Computed values

GGA-PBE gives a (11-20)-oriented surface of CdHfO3 (cadmium hafnate) in R3c (5.5 Å thick film) an ionisation energy of 5.94 eV.
rev-vdW-DF2 predicts that the (001) surface of β-Ga2O3 in C2/m (11.2 Å film) has an ionisation energy of 7.03 eV.
r2SCAN+rVV10 gives the (110) surface of Hg2SeTe in Pmc21 (11.6 Å film) an ionisation energy of 5.25 eV.
RPBE predicts that a sheet of ZrSnS4 has an ionisation energy of 6.55 eV.